Relaxed structures from a DFT study of one Hf atom on free-standing monolayer 1H-WSe2 with O in place of one Se of the upper face

They can include metastable forms and reference structures, such as a clean host or a free molecule. Learned potentials proposed many of the starting structures, and made any amorphous part.

A slab (HfOSe53W27, net moment 2 μB), relaxed in r2SCAN+rVV10:
82
Lattice="14.8463 8.5715 0 -14.8463 8.5715 0 0 0 17" pbc="T T F"
Se 4.924 2.843 6.54
Se -1.631 2.889 6.515
Se -6.611 5.706 6.534
Se -3.305 5.697 6.538
Se -0.003 5.696 6.548
Se 3.275 5.703 6.538
Se 6.572 5.705 6.519
Se 9.867 5.697 6.508
Se -4.961 8.549 6.523
Se 11.49 8.54 6.479
Se -8.27 8.556 6.538
Se -1.658 8.555 6.526
Se 1.636 8.565 6.534
Se 4.924 8.572 6.523
Se 8.221 8.573 6.514
Se -6.619 11.411 6.519
Se -3.311 11.405 6.514
Se -0.006 11.424 6.526
Se 3.281 11.432 6.538
Se 6.58 11.43 6.526
Se 9.89 11.426 6.526
Se -1.706 14.252 6.479
Se 1.687 14.286 6.515
Se 4.931 14.293 6.548
Se 0.018 0.011 6.592
Se 1.634 2.765 6.663
Se -11.635 8.604 6.663
W 13.117 9.518 8.12
W -0.045 15.173 8.12
W -3.3 3.786 8.2
W -0.017 3.818 8.239
W 3.315 3.828 8.228
W 6.585 3.802 8.19
W 11.517 6.65 8.162
W -8.254 6.654 8.208
W -4.956 6.652 8.198
W -1.657 6.659 8.202
W 1.636 6.668 8.208
W 4.932 6.67 8.19
W 8.226 6.662 8.176
W -9.874 9.529 8.228
W -6.604 9.508 8.19
W -3.313 9.505 8.186
W -0.015 9.519 8.194
W 3.283 9.525 8.198
W 6.575 9.522 8.186
W 9.873 9.519 8.178
W -4.964 12.364 8.177
W -1.666 12.362 8.179
W 1.629 12.392 8.2
W 4.938 12.379 8.202
W 8.236 12.37 8.194
W 3.298 15.219 8.239
W 1.556 0.898 8.443
Se 6.587 5.713 9.85
Se 9.871 5.699 9.833
Se 8.221 8.564 9.844
Se -6.605 11.419 9.85
Se -3.319 11.409 9.844
Se -1.643 2.792 9.869
Se 4.96 2.864 9.886
Se 1.671 2.952 9.911
Se -6.601 5.698 9.866
Se -3.305 5.693 9.865
Se -0.016 5.731 9.886
Se 3.298 5.741 9.877
Se -11.454 8.543 9.911
Se 11.48 8.542 9.879
Se -8.225 8.557 9.877
Se -4.955 8.558 9.858
Se -1.665 8.567 9.861
Se 1.634 8.578 9.866
Se 4.933 8.573 9.858
Se -0.016 11.419 9.856
Se 3.278 11.434 9.865
Se 6.586 11.417 9.861
Se 9.881 11.419 9.856
Se -1.709 14.243 9.879
Se 1.597 14.324 9.869
Se 4.955 14.264 9.887
Hf 14.167 8.18 10.252
O 0.884 0.511 10.521

A slab (HfOSe53W27, net moment 2 μB), relaxed in r2SCAN+rVV10:
82
Lattice="14.8463 8.5715 0 -14.8463 8.5715 0 0 0 17" pbc="T T F"
Se -0.002 0.037 6.265
Se -1.678 2.874 6.39
Se 1.676 2.873 6.391
Se -3.323 5.716 6.439
Se -0.001 5.726 6.416
Se 3.321 5.715 6.44
Se -11.545 8.57 6.413
Se -1.664 8.56 6.447
Se 1.662 8.559 6.446
Se 11.542 8.57 6.412
Se -9.882 11.428 6.449
Se -3.3 11.423 6.449
Se -0.001 11.37 6.422
Se 3.298 11.422 6.448
Se 9.879 11.428 6.448
Se -6.623 5.715 6.463
Se 6.621 5.714 6.463
Se -8.26 8.572 6.467
Se -4.963 8.57 6.46
Se 4.961 8.569 6.459
Se 8.257 8.572 6.467
Se -6.587 11.432 6.47
Se 6.585 11.433 6.469
Se -4.915 14.292 6.472
Se -1.601 14.269 6.503
Se 1.598 14.269 6.504
Se 4.913 14.292 6.472
W -1.621 0.961 8.012
W 1.617 0.96 8.013
W -3.302 3.805 8.095
W -0.001 3.801 8.055
W 3.3 3.805 8.096
W -1.657 6.648 8.098
W 1.655 6.648 8.098
W -11.58 6.706 8.13
W -8.272 6.668 8.131
W -4.962 6.661 8.121
W 4.96 6.661 8.121
W 8.27 6.668 8.131
W 11.578 6.707 8.129
W -9.934 9.524 8.112
W -6.606 9.524 8.131
W -3.307 9.52 8.12
W -0.001 9.495 8.113
W 3.306 9.52 8.119
W 6.604 9.524 8.13
W 9.932 9.525 8.111
W -1.604 12.283 8.109
W 1.603 12.282 8.108
W -8.243 12.381 8.127
W -4.927 12.383 8.134
W 4.925 12.383 8.134
W 8.241 12.382 8.126
W -0.001 15.449 8.094
O -0.003 0.205 9.122
Se -1.619 2.823 9.727
Se 1.616 2.822 9.727
Se -0.001 5.685 9.748
Se -4.936 2.856 9.778
Se 4.934 2.855 9.779
Se -6.612 5.715 9.791
Se -3.3 5.698 9.771
Se 3.298 5.698 9.771
Se 6.61 5.715 9.792
Se -1.656 8.539 9.773
Se 1.654 8.539 9.773
Se -11.654 8.595 9.791
Se -8.28 8.579 9.788
Se -4.955 8.564 9.79
Se 4.953 8.564 9.789
Se 8.278 8.579 9.788
Se 11.65 8.596 9.789
Se -6.593 11.431 9.793
Se -3.285 11.418 9.796
Se -0.001 11.359 9.814
Se 3.284 11.417 9.796
Se 6.591 11.431 9.793
Se -4.916 14.299 9.791
Se -1.622 14.271 9.838
Se 1.623 14.266 9.839
Se 4.915 14.298 9.791
Hf 0.004 16.143 10.735

A slab (HfOSe53W27, net moment 2 μB), relaxed in r2SCAN+rVV10:
82
Lattice="14.8463 8.5715 0 -14.8463 8.5715 0 0 0 17" pbc="T T F"
Hf -0.009 15.189 5.894
Se 0.002 0.12 7.373
Se -1.671 2.869 7.704
Se 1.67 2.868 7.706
Se -9.884 5.714 7.736
Se 9.881 5.712 7.736
Se -11.544 8.601 7.688
Se 11.544 8.599 7.687
Se -0.002 11.394 7.74
Se -1.677 14.235 7.656
Se 1.668 14.241 7.663
Se -4.96 2.865 7.751
Se 4.959 2.866 7.752
Se -6.596 5.715 7.768
Se -3.303 5.713 7.767
Se -0.001 5.717 7.751
Se 3.301 5.713 7.768
Se 6.594 5.715 7.769
Se -8.245 8.575 7.759
Se -4.949 8.566 7.779
Se -1.653 8.56 7.775
Se 1.651 8.56 7.775
Se 4.947 8.566 7.778
Se 8.243 8.575 7.759
Se -6.594 11.425 7.768
Se -3.295 11.411 7.762
Se 3.292 11.412 7.761
Se 6.592 11.426 7.768
W -1.557 0.906 9.291
W 1.559 0.907 9.295
W -0.006 15.369 9.258
W -3.295 3.789 9.413
W -0.001 3.78 9.378
W 3.294 3.79 9.414
W -1.648 6.65 9.433
W -11.567 6.701 9.357
W -8.257 6.669 9.422
W -4.949 6.659 9.441
W 1.646 6.65 9.434
W 4.947 6.659 9.441
W 8.255 6.669 9.422
W 11.565 6.696 9.355
W -9.92 9.528 9.403
W -6.603 9.523 9.437
W -3.298 9.52 9.442
W -0.001 9.516 9.437
W 3.296 9.521 9.441
W 6.601 9.523 9.436
W 9.919 9.527 9.402
W -8.246 12.38 9.431
W -4.935 12.389 9.419
W -1.62 12.364 9.414
W 1.616 12.365 9.414
W 4.932 12.39 9.419
W 8.245 12.38 9.43
O 0 17.137 10.292
Se -1.61 2.761 11.033
Se 1.609 2.763 11.034
Se -11.648 8.58 11.024
Se 11.648 8.58 11.021
Se -1.579 14.37 10.987
Se 1.574 14.373 10.985
Se -9.946 5.741 11.062
Se -6.613 5.713 11.098
Se -3.292 5.683 11.096
Se -0.001 5.662 11.08
Se 3.29 5.684 11.097
Se 6.611 5.713 11.098
Se 9.944 5.741 11.062
Se -8.281 8.574 11.087
Se -4.953 8.568 11.106
Se -1.649 8.557 11.104
Se 1.647 8.557 11.104
Se 4.951 8.569 11.105
Se 8.28 8.575 11.086
Se -9.911 11.414 11.085
Se -6.587 11.437 11.093
Se -3.282 11.449 11.091
Se -0.001 11.435 11.1
Se 6.585 11.438 11.092
Se 9.91 11.413 11.083
Se 3.279 11.45 11.09

A slab (HfOSe53W27, net moment 2 μB), relaxed in r2SCAN+rVV10:
82
Lattice="14.8463 8.5715 0 -14.8463 8.5715 0 0 0 17" pbc="T T F"
Se -0.567 0.328 5.536
Hf -14.197 8.196 7.442
Se -4.905 2.831 8.117
Se -1.584 2.764 8.102
Se 1.631 2.806 8.088
Se -9.893 5.711 8.102
Se -6.578 5.7 8.116
Se -3.267 5.671 8.118
Se 0.015 5.687 8.115
Se 3.31 5.686 8.119
Se 6.622 5.709 8.119
Se -11.58 8.587 8.081
Se -8.244 8.57 8.114
Se -4.928 8.555 8.119
Se -1.634 8.553 8.119
Se 1.667 8.555 8.118
Se 4.973 8.561 8.119
Se 8.301 8.564 8.118
Se 11.66 8.56 8.102
Se -9.882 11.431 8.108
Se -6.576 11.421 8.118
Se -3.27 11.432 8.119
Se 0.005 11.413 8.108
Se 3.302 11.425 8.114
Se 6.621 11.417 8.116
Se -4.918 14.285 8.115
Se -1.616 14.327 8.088
Se 1.619 14.306 8.082
W -1.407 0.811 9.703
W 1.501 0.936 9.787
W -6.57 3.792 9.779
W -3.247 3.756 9.782
W 0.031 3.765 9.773
W 3.299 3.767 9.778
W -4.921 6.642 9.78
W -1.629 6.642 9.782
W 1.663 6.645 9.781
W -11.557 6.672 9.764
W -8.247 6.66 9.771
W 4.965 6.651 9.781
W 8.279 6.66 9.782
W -9.911 9.534 9.772
W -6.587 9.512 9.778
W -3.278 9.517 9.781
W 0.015 9.514 9.78
W 3.315 9.519 9.779
W 6.633 9.511 9.78
W 9.969 9.504 9.782
W -8.232 12.371 9.78
W -4.924 12.379 9.781
W -1.613 12.402 9.778
W 1.634 12.387 9.772
W 4.954 12.383 9.771
W -3.245 15.232 9.773
W -0.062 15.375 9.787
O -14.809 8.549 10.874
Se -1.579 2.726 11.416
Se -4.907 2.832 11.442
Se -9.91 5.721 11.429
Se -6.586 5.703 11.438
Se -3.268 5.67 11.445
Se 0.015 5.679 11.443
Se 3.312 5.685 11.441
Se 6.621 5.707 11.445
Se -11.61 8.558 11.428
Se -8.261 8.569 11.434
Se -4.931 8.555 11.442
Se -1.632 8.555 11.445
Se 1.668 8.558 11.444
Se 4.971 8.564 11.442
Se 8.301 8.565 11.445
Se 11.695 8.575 11.416
Se -9.89 11.41 11.444
Se -6.578 11.419 11.444
Se -3.267 11.431 11.441
Se 0.02 11.43 11.444
Se 3.294 11.44 11.434
Se 6.613 11.423 11.438
Se -4.912 14.289 11.443
Se 1.63 14.346 11.428
Se 1.64 2.811 11.464
Se -1.615 14.317 11.464

A slab (HfOSe53W27), relaxed in r2SCAN+rVV10:
82
Lattice="14.8463 8.5715 0 -14.8463 8.5715 0 0 0 17" pbc="T T F"
Hf -0.001 3.8 5.872
Se -0.001 17.095 7.509
Se -1.702 2.805 7.675
Se 1.699 2.805 7.675
Se -0.001 5.735 7.704
Se -11.55 8.55 7.736
Se 11.548 8.55 7.736
Se -1.639 14.246 7.741
Se 1.636 14.246 7.741
Se -6.608 5.698 7.796
Se -3.319 5.699 7.76
Se 3.317 5.699 7.76
Se 6.606 5.698 7.796
Se -8.256 8.554 7.791
Se -4.958 8.554 7.802
Se -1.663 8.552 7.791
Se 1.66 8.552 7.791
Se 4.956 8.554 7.802
Se 8.253 8.554 7.791
Se -9.882 11.415 7.777
Se -6.596 11.406 7.798
Se -3.299 11.406 7.792
Se -0.001 11.393 7.782
Se 3.297 11.406 7.792
Se 6.593 11.406 7.798
Se 9.88 11.415 7.777
Se -4.953 14.258 7.774
Se 4.951 14.258 7.774
W -0.001 3.763 9.341
W -13.314 9.426 9.326
W 13.312 9.426 9.326
W -0.001 15.319 9.337
W -3.296 3.794 9.427
W 3.294 3.794 9.427
W -1.671 6.622 9.44
W 1.669 6.622 9.44
W -9.93 9.508 9.433
W 9.928 9.508 9.433
W -1.637 12.369 9.442
W 1.635 12.369 9.442
W -3.278 15.221 9.408
W 3.275 15.221 9.408
W -8.266 6.649 9.455
W -4.952 6.641 9.46
W 4.949 6.641 9.46
W 8.263 6.649 9.455
W -6.611 9.504 9.465
W -3.303 9.506 9.464
W -0.001 9.491 9.452
W 3.301 9.507 9.464
W 6.609 9.504 9.466
W -8.246 12.362 9.459
W -4.942 12.366 9.457
W 4.94 12.366 9.457
W 8.243 12.362 9.459
O -0.001 17.107 10.37
Se -1.593 2.756 11.021
Se 1.591 2.756 11.021
Se -0.001 5.627 11.061
Se -6.61 5.697 11.123
Se -3.293 5.668 11.117
Se 3.29 5.668 11.117
Se 6.608 5.697 11.123
Se -4.955 8.548 11.128
Se -1.649 8.529 11.115
Se 1.647 8.529 11.115
Se 4.953 8.548 11.128
Se -11.659 8.561 11.055
Se -8.29 8.558 11.116
Se 8.287 8.558 11.116
Se 11.657 8.561 11.055
Se -9.924 11.403 11.105
Se -6.596 11.413 11.127
Se -3.283 11.425 11.122
Se -0.001 11.41 11.113
Se 3.281 11.425 11.122
Se 6.594 11.413 11.127
Se 9.922 11.403 11.105
Se -4.912 14.284 11.107
Se -1.592 14.338 11.063
Se 1.59 14.338 11.063
Se 4.91 14.284 11.107

A slab (HfOSe53W27), relaxed in r2SCAN+rVV10:
82
Lattice="14.8463 8.5715 0 -14.8463 8.5715 0 0 0 17" pbc="T T F"
Se -1.636 2.971 6.512
Se 11.448 8.494 6.507
Se 9.874 11.437 6.547
Se 4.932 2.863 6.624
Se -6.597 5.729 6.557
Se -3.309 5.747 6.582
Se 0.006 5.707 6.631
Se 3.28 5.673 6.635
Se 6.587 5.703 6.614
Se 4.916 8.535 6.59
Se -11.542 8.575 6.585
Se -8.238 8.587 6.581
Se -4.937 8.61 6.591
Se -1.65 8.58 6.616
Se 1.63 8.553 6.615
Se 8.209 8.556 6.581
Se -6.596 11.446 6.615
Se -0.02 11.435 6.626
Se 3.285 11.406 6.581
Se 6.581 11.413 6.557
Se -3.276 11.46 6.636
Se -4.944 14.276 6.631
Se 1.644 14.274 6.585
Se 4.956 14.277 6.561
Se 1.633 2.799 6.663
Se 14.734 8.633 6.721
Se -1.611 14.325 6.665
W -3.318 3.82 8.217
W -8.241 6.665 8.228
W -4.967 6.696 8.239
W 6.558 9.518 8.238
W 9.875 9.526 8.216
W 12.869 9.703 8.159
W 4.949 12.369 8.228
W 8.227 12.387 8.217
W 3.319 15.222 8.241
W -0.017 3.803 8.3
W 3.277 3.772 8.31
W 6.592 3.806 8.285
W 4.934 6.647 8.281
W -1.658 6.669 8.274
W 1.645 6.657 8.295
W 8.235 6.665 8.273
W 11.538 6.681 8.299
W -13.147 9.434 8.3
W -9.883 9.51 8.263
W -6.594 9.532 8.262
W -3.294 9.539 8.283
W -0.004 9.524 8.286
W 3.29 9.508 8.261
W -4.947 12.382 8.296
W -1.634 12.414 8.312
W 1.663 12.37 8.263
W 0.1 15.238 8.301
O -14.275 8.241 9.627
Se -6.605 5.712 9.893
Se -3.34 5.721 9.903
Se 6.592 5.713 9.948
Se -11.473 8.523 9.944
Se -8.231 8.553 9.916
Se -4.953 8.578 9.931
Se -1.656 8.569 9.948
Se 1.65 8.572 9.947
Se 4.936 8.564 9.93
Se 8.216 8.596 9.901
Se -6.604 11.42 9.947
Se 3.318 11.416 9.915
Se 6.592 11.428 9.893
Se 9.862 11.443 9.887
Se 1.724 14.24 9.944
Se 4.971 14.268 9.896
Se 1.598 2.759 9.986
Se -1.692 2.966 10.017
Se -0.012 5.724 9.954
Se 3.289 5.691 9.962
Se 9.879 5.712 9.953
Se 11.422 8.545 10.019
Se -9.895 11.403 9.951
Se -3.288 11.443 9.963
Se 0.018 11.433 9.951
Se -1.594 14.378 9.987
Hf 13.955 9.078 10.493

A slab (HfOSe53W27, net moment 2 μB), relaxed in r2SCAN+rVV10:
82
Lattice="14.8463 8.5715 0 -14.8463 8.5715 0 0 0 17" pbc="T T F"
Se 0.237 16.97 6.617
Se 1.893 14.106 6.71
Se 9.793 5.656 6.84
Se -3.288 5.984 6.812
Se 8.067 8.446 6.805
Se -11.418 8.516 6.818
Se 1.623 2.799 6.864
Se -1.712 3.032 6.905
Se -9.754 5.647 6.854
Se 6.526 5.645 6.905
Se -6.517 5.712 6.908
Se -0.021 5.746 6.937
Se 3.251 5.661 6.913
Se 4.898 8.502 6.904
Se 11.429 8.506 6.925
Se -8.186 8.551 6.87
Se 1.638 8.561 6.901
Se -4.927 8.665 6.918
Se -1.619 8.682 6.915
Se 3.377 11.343 6.876
Se -9.918 11.39 6.886
Se -6.618 11.421 6.898
Se 6.657 11.376 6.901
Se -3.274 11.497 6.917
Se 0.03 11.458 6.894
Se -1.585 14.344 6.922
Se -4.879 2.84 6.994
W 0.416 15.083 8.413
W -8.169 6.657 8.549
W -13.103 9.399 8.451
W -9.845 9.47 8.532
W 5.012 12.324 8.545
W 1.76 12.352 8.527
W 3.413 15.148 8.478
W -3.088 1.821 8.613
W 3.253 3.727 8.556
W -6.584 3.814 8.582
W 0.031 3.797 8.572
W -3.232 4.316 8.602
W 4.897 6.603 8.578
W 8.168 6.598 8.578
W 1.636 6.67 8.581
W -4.916 6.766 8.59
W -1.664 6.8 8.594
W 9.513 9.279 8.593
W -6.603 9.543 8.571
W 3.291 9.477 8.57
W 6.546 9.454 8.574
W -3.272 9.611 8.59
W 0.04 9.577 8.578
W -8.286 12.329 8.567
W -4.988 12.395 8.573
W -1.595 12.459 8.559
W -3.495 15.111 8.565
Hf 13.555 8.466 8.677
O 0.481 16.855 9.593
Se -1.501 14.468 10.125
Se 1.611 2.684 10.193
Se -4.898 2.852 10.205
Se 3.25 5.634 10.235
Se 6.524 5.633 10.245
Se -9.816 5.676 10.191
Se -6.555 5.724 10.242
Se -0.008 5.733 10.229
Se -11.494 8.488 10.159
Se -8.227 8.547 10.233
Se 4.889 8.51 10.246
Se -9.933 11.358 10.217
Se -6.625 11.421 10.244
Se 3.357 11.387 10.22
Se 6.624 11.392 10.234
Se -3.261 11.526 10.237
Se 0.056 11.501 10.219
Se 1.842 14.216 10.234
Se -1.674 3.02 10.29
Se 11.345 8.48 10.291
Se 1.646 8.57 10.254
Se -4.943 8.674 10.252
Se -1.609 8.695 10.263
Se -5.043 14.227 10.303
Se -3.291 5.994 10.383
Se 8.039 8.442 10.357

A slab (HfOSe53W27), relaxed in r2SCAN+rVV10:
82
Lattice="14.8463 8.5715 0 -14.8463 8.5715 0 0 0 17" pbc="T T F"
Se 0.104 17.023 6.377
Se -11.523 8.585 6.615
Se 11.497 8.592 6.6
Se 0.003 11.386 6.633
Se -1.676 14.234 6.566
Se 1.698 14.199 6.56
Se 4.975 14.262 6.639
Se -4.916 2.888 6.743
Se 4.909 2.876 6.708
Se -6.599 5.707 6.69
Se -3.298 5.715 6.742
Se -0.019 5.719 6.739
Se 3.279 5.688 6.74
Se 6.589 5.724 6.717
Se 9.882 5.723 6.665
Se 1.657 8.543 6.707
Se 4.967 8.547 6.713
Se -8.264 8.585 6.681
Se -4.968 8.587 6.676
Se -1.661 8.558 6.7
Se 8.28 8.598 6.731
Se -6.627 11.447 6.685
Se -3.323 11.421 6.655
Se 3.328 11.383 6.658
Se 6.623 11.408 6.698
Se 1.546 2.863 6.8
Se -1.647 2.834 6.861
W 13.386 9.246 8.134
W -13.273 9.35 8.247
W 0.031 15.196 8.15
W -8.265 6.668 8.334
W 11.581 6.685 8.282
W -9.933 9.524 8.344
W -6.616 9.542 8.346
W -3.315 9.542 8.342
W -0.003 9.529 8.344
W -4.951 12.395 8.334
W -1.637 12.374 8.284
W 1.656 12.353 8.288
W 4.95 12.373 8.33
W 3.295 15.224 8.264
W -6.605 3.814 8.379
W 3.277 3.786 8.395
W 6.581 3.81 8.371
W -4.977 6.705 8.356
W -1.649 6.694 8.411
W 1.632 6.667 8.403
W 4.942 6.658 8.393
W 8.268 6.67 8.366
W 3.312 9.516 8.359
W 6.607 9.52 8.383
W 9.956 9.556 8.383
W -3.341 3.862 8.461
W -0.077 3.951 8.509
O 0.061 16.88 9.31
Se -1.582 14.316 9.909
Se 1.618 14.296 9.906
Se -6.63 5.739 10.021
Se 6.615 5.715 10.04
Se -11.619 8.515 9.97
Se -8.277 8.573 10.002
Se -4.972 8.613 10.016
Se -1.665 8.63 10.031
Se 1.651 8.604 10.03
Se 4.951 8.571 10.047
Se 8.294 8.574 10.035
Se 11.751 8.588 9.992
Se -9.914 11.405 10.041
Se -6.595 11.443 10.015
Se 3.29 11.442 9.994
Se 6.578 11.437 10.031
Se -3.283 11.463 9.985
Se 0.003 11.451 9.976
Se -4.889 14.307 9.991
Se 4.913 14.289 9.975
Se 1.558 2.727 10.078
Se 3.289 5.694 10.063
Se -3.369 5.826 10.061
Se 0.004 5.841 10.147
Se 9.866 11.436 10.08
Se -1.788 3.327 10.491
Hf -0.528 1.198 10.623

A slab (HfOSe53W27, net moment 2 μB), relaxed in r2SCAN+rVV10:
82
Lattice="14.8463 8.5715 0 -14.8463 8.5715 0 0 0 17" pbc="T T F"
Se -14.457 8.448 6.207
Se 11.18 8.524 6.432
Se 1.847 14.143 6.492
Se 9.739 5.655 6.622
Se -11.382 8.563 6.6
Se -1.658 14.393 6.597
Se -9.788 5.676 6.671
Se -8.217 8.585 6.729
Se -4.946 8.604 6.73
Se -6.657 11.435 6.736
Se 0 11.428 6.652
Se 3.358 11.367 6.693
Se -3.322 11.464 6.68
Se -4.893 2.933 6.83
Se 4.883 2.888 6.78
Se -6.557 5.722 6.756
Se -0.047 5.72 6.819
Se 3.248 5.681 6.819
Se 6.521 5.71 6.772
Se 4.931 8.536 6.767
Se -1.663 8.574 6.759
Se 1.644 8.559 6.752
Se 8.151 8.575 6.752
Se 6.643 11.411 6.759
Se 1.533 2.895 6.874
Se -3.277 5.689 6.875
Se -1.647 2.583 7.344
W 13.272 8.458 7.688
W 0.298 15.181 8.101
W 11.336 6.648 8.244
W -13.071 9.332 8.243
W -11.48 6.63 8.273
W 1.689 12.377 8.3
W -1.637 12.45 8.289
W 6.56 3.808 8.432
W 8.212 6.647 8.401
W -8.224 6.675 8.389
W -4.966 6.744 8.435
W -9.89 9.512 8.393
W -6.599 9.548 8.403
W 3.3 9.521 8.409
W 6.562 9.51 8.44
W -3.309 9.592 8.386
W -0.003 9.575 8.381
W 9.805 9.57 8.389
W -4.979 12.408 8.366
W 4.969 12.373 8.372
W -6.594 3.834 8.452
W 3.243 3.78 8.484
W -1.643 6.732 8.501
W 1.623 6.701 8.469
W 4.904 6.659 8.463
W -3.351 3.873 8.648
W -0.044 4.008 8.657
O 0.201 16.903 9.207
Hf -0.832 1.495 9.663
Se 11.671 8.627 9.819
Se -1.563 14.454 9.802
Se -9.893 5.713 10.016
Se -11.537 8.479 10.018
Se -3.26 11.537 10.005
Se -0.007 11.526 9.981
Se 3.291 11.455 10.028
Se 1.7 14.29 9.959
Se 1.578 2.649 10.149
Se 3.261 5.702 10.138
Se 6.578 5.71 10.1
Se 9.887 5.719 10.064
Se -6.612 5.759 10.096
Se -8.245 8.577 10.064
Se 4.916 8.577 10.114
Se 8.228 8.553 10.085
Se -4.948 8.665 10.081
Se -1.659 8.701 10.083
Se 1.633 8.654 10.084
Se -9.92 11.395 10.103
Se -6.599 11.449 10.067
Se 6.569 11.441 10.085
Se -3.379 5.903 10.162
Se 0.022 5.917 10.245
Se 9.812 11.407 10.168
Se -1.819 3.469 10.793

A slab (HfOSe53W27, net moment 2 μB), relaxed in r2SCAN+rVV10:
82
Lattice="14.8463 8.5715 0 -14.8463 8.5715 0 0 0 17" pbc="T T F"
Se 0.525 16.783 6.216
Se -1.84 3.361 6.464
Se 1.576 2.835 6.744
Se -11.229 8.474 6.679
Se -0.02 5.953 6.797
Se 1.774 14.123 6.803
Se 3.258 5.75 6.893
Se -8.128 8.554 6.932
Se -9.873 11.436 6.864
Se 5.067 14.212 6.902
Se -6.548 5.704 6.993
Se 6.569 5.732 6.974
Se 9.821 5.718 6.995
Se -3.359 5.872 6.962
Se -4.915 8.627 7.008
Se 4.924 8.578 6.968
Se -1.674 8.686 6.998
Se 1.624 8.654 6.976
Se -6.59 11.433 6.984
Se 3.317 11.407 6.968
Se 6.616 11.399 6.983
Se 9.857 11.379 7.004
Se -3.295 11.498 7.035
Se -0.048 11.488 6.997
Se -1.759 14.377 7.022
Se 8.261 8.564 7.063
Se 11.704 8.635 7.379
Hf -0.665 1.43 7.527
W -12.914 9.309 8.252
W -0.101 4.057 8.38
W 0.211 15.292 8.368
W 3.247 3.776 8.472
W -3.357 3.883 8.527
W -11.46 6.649 8.473
W -9.843 9.5 8.524
W 6.556 3.8 8.603
W -8.214 6.661 8.613
W -1.63 6.74 8.605
W 1.6 6.699 8.582
W 4.884 6.658 8.61
W 3.287 9.535 8.647
W 1.665 12.397 8.615
W 4.968 12.367 8.627
W 8.187 6.631 8.701
W -4.946 6.727 8.678
W -6.58 9.532 8.655
W 6.546 9.513 8.663
W -3.303 9.591 8.698
W -0.014 9.594 8.667
W -4.989 12.398 8.686
W 8.244 12.37 8.666
W -1.649 12.49 8.668
W 11.296 6.608 8.802
W 9.845 9.528 8.794
O -14.573 8.581 9.232
W 13.142 8.498 9.452
Se -1.619 2.591 9.873
Se 1.516 2.703 9.923
Se 4.848 2.834 10.19
Se 3.214 5.625 10.208
Se -9.898 5.73 10.244
Se -11.52 8.545 10.166
Se 1.694 14.391 10.181
Se -4.909 2.936 10.329
Se -6.604 5.727 10.319
Se -3.258 5.719 10.274
Se -0.021 5.7 10.27
Se 6.481 5.674 10.303
Se 4.888 8.537 10.313
Se -8.263 8.574 10.271
Se -1.643 8.606 10.33
Se 1.63 8.573 10.298
Se -6.673 11.421 10.315
Se 6.579 11.428 10.326
Se 0.005 11.524 10.324
Se 3.296 11.453 10.302
Se -1.523 14.595 10.288
Se 9.724 5.614 10.447
Se -4.947 8.613 10.361
Se 8.106 8.556 10.367
Se -3.284 11.515 10.352
Se 11.097 8.432 10.784

A slab (HfOSe53W27, net moment 2 μB), relaxed in r2SCAN+rVV10:
82
Lattice="14.8463 8.5715 0 -14.8463 8.5715 0 0 0 17" pbc="T T F"
Se 0.362 16.783 6.04
Se -1.814 3.387 6.22
Se -11.339 8.48 6.476
Se -1.6 14.191 6.484
Se 1.533 2.774 6.563
Se 4.932 2.852 6.632
Se 9.818 5.706 6.583
Se 0.005 5.944 6.559
Se 1.774 14.132 6.569
Se -6.573 5.718 6.734
Se 3.272 5.718 6.664
Se 6.586 5.732 6.708
Se -3.362 5.888 6.686
Se -8.191 8.563 6.69
Se -4.949 8.622 6.72
Se 1.665 8.624 6.718
Se 4.957 8.564 6.724
Se -1.658 8.661 6.705
Se -6.621 11.425 6.677
Se -3.293 11.442 6.688
Se 0.001 11.417 6.691
Se 3.339 11.391 6.706
Se 6.617 11.395 6.735
Se 5.043 14.218 6.662
Se 8.323 8.611 6.806
Se 9.858 11.399 6.761
Se 11.746 8.698 7.078
Hf -0.767 1.46 7.422
W -13.053 9.224 8.069
W 0.077 15.189 8.081
W -0.106 4.07 8.161
W -11.483 6.643 8.248
W -3.235 15.043 8.177
W 3.23 3.756 8.259
W 6.567 3.796 8.332
W -3.369 3.931 8.276
W 1.625 6.694 8.344
W -1.629 6.75 8.339
W -9.906 9.498 8.295
W -4.96 12.4 8.321
W 1.67 12.367 8.34
W -1.635 12.457 8.312
W -6.608 3.817 8.407
W 4.914 6.647 8.363
W -8.237 6.667 8.365
W -4.956 6.743 8.404
W 8.269 6.661 8.378
W 3.312 9.526 8.395
W 6.585 9.505 8.412
W -6.596 9.553 8.377
W -3.301 9.576 8.387
W 0 9.56 8.386
W 4.967 12.362 8.38
W 9.926 9.562 8.557
O -0.004 17.059 9.003
W 12.833 8.441 9.34
Se -1.658 2.705 9.67
Se 1.474 2.673 9.709
Se 1.642 14.356 9.894
Se 4.859 2.837 9.953
Se 3.241 5.622 9.976
Se -9.909 5.722 10.006
Se -0.019 5.735 10.027
Se 6.578 5.685 10.011
Se -3.269 5.764 10.016
Se -11.581 8.525 9.955
Se -8.277 8.595 10.011
Se -1.651 8.618 10.049
Se 1.646 8.575 10.043
Se 3.294 11.444 10.048
Se -6.616 11.47 10.016
Se -3.288 11.517 10.006
Se -0.013 11.499 10.019
Se -4.866 14.31 9.966
Se -1.543 14.541 10.031
Se -4.909 2.998 10.071
Se -6.608 5.749 10.058
Se 4.926 8.527 10.062
Se 8.199 8.534 10.086
Se -4.953 8.637 10.071
Se 6.591 11.419 10.073
Se 11.175 8.891 10.96
